Simulation summary

gaseous AsOF2, name: difluorooxoarsenic
functional: B2GP-PLYP-D3(BJ)//ωB97X-D3(BJ)
remark: not checked against measurements
vertical ionization potential: 12.09 eV
adiabatic IP: 10.71 eV
E(neutral) − E(anion) with both at the neutral equilibrium geometry: 3.90 eV
adiabatic electron affinity (AEA): 4.25 eV
VDE of the anion: 4.53 eV

rutile SnO2 (space group P42/mnm), Mo on Sn's site, charge +2, no free-carrier scattering, 1e20 defects/cm³
functional: r²SCAN + T-matrix and Boltzmann transport
remark: this method missed its lab check on dopants that give free carriers; the change in the bonds probably reaches beyond the atoms calculated
mean phonon-defect scattering rate τ⁻¹ at 1.5 THz from the mass perturbation V_M alone: 0.031 ns⁻¹
mean phonon-defect scattering rate τ⁻¹ at 2 THz from the mass perturbation V_M alone: 0.11 ns⁻¹
mean phonon-defect scattering rate τ⁻¹ at 3 THz from the mass perturbation V_M alone: 0.91 ns⁻¹
mean phonon-defect scattering rate τ⁻¹ at 4 THz from the mass perturbation V_M alone: 5.5 ns⁻¹
mean phonon-defect scattering rate τ⁻¹ at 6 THz from the mass perturbation V_M alone: 7.4 ns⁻¹
mean phonon-defect scattering rate τ⁻¹ at 8 THz from the mass perturbation V_M alone: 4.5 ns⁻¹

W-doped InGaZnO4 (R3m, 25% of In sites substituted, 3.1×10²¹ cm⁻³), crystal with Ga and Zn in separate layers, periodic array of neutral dopants, at the undoped r2SCAN lattice, site symmetry 3m
functional: DFT-r2SCAN
remark: not checked against measurements
average first-shell distance around tungsten: 2.121 Å
shortest W nearest-neighbor distance: 2.119 Å
longest bond length around W: 2.122 Å
deviation of the tungsten position from the ideal site: 0.02 Å
total spin moment per impurity: 2.79 Bohr magnetons
mean nearest-neighbour distance at the substitution site in the pristine host: 2.188 Å

gaseous Nb(O)H, name: hydridooxoniobium
functional: ωB97X-D3(BJ)
zero-point energy: 0.207 eV